First-principles data

* GdPd2P2 (space group I4/mmm), Ni substituting for Pd, 1 in 10: SevenNet-0 (machine-learned potential) substitution energy E_sub -0.04 eV
* B3N2P (space group Cm), neutral B vacancy (site 1 of 6), 36-atom cell, from the pure elements: WC (remark: doubtful: it includes the strain energy of another functional's geometry) E_f -0.61 eV
* LiZnSb (space group P63mc), (11-20) surface, 6.5 Å film: DFT (PBEsol) calculated direct band gap 0.754 eV
* ordered Ga0.8Al0.2Sb (space group R3m, No. 160), (11-20) face, 8.7 Å thin film: PBE+D3 ionization energy 4.44 eV
* BaCd2SbBi (space group P3m1), (11-20) surface, 7.4 Å film: revPBE ionization energy 3.32 eV
* TaNbC2 (space group P-6m2), (11-20) surface, 11.0 Å film: DFT (PBEsol) density of states within about 0.2 eV of the Fermi energy 0.320 states/eV per atom
* Ba2LaTaO6 (space group R-3, No. 148), V_Ba× center, 30 atoms/cell: r2SCAN+D3(BJ) net spin magnetisation per cell 2 Bohr magnetons, maximum spin magnetic moment on a single atom 0.268 Bohr magnetons
* MgCd2Zn3O6 (space group C2, No. 5), V_Zn× center (site 1 of 2), 36-atom cell, chemical potentials of the pure elements: r2SCAN+rVV10 (remark: doubtful: it includes the strain energy of another functional's geometry) E_f 6.22 eV
* Bi2InSbTe6 (space group Cm, No. 8): PBE+D3(BJ) density of states within about 0.4 eV of the Fermi energy 0.179 states/eV per atom
* CuAuTe (space group Cmcm, No. 63): DFT (PBEsol) cell volume per atom 21.7 A^3/atom
* Si2GeC (space group P1), neutral C-on-Si antisite (site 4 of 6), 36-atom cell: DFT (PBEsol) (remark: doubtful: the result may have an error that comes from the set-up or the analysis) average outward displacement of the defect's nearest neighbors -0.348 Å
* rock salt sodium hydride, (110) face, 6.8 Å thin film: PBE0@PBE calculated E_gap 4.56 eV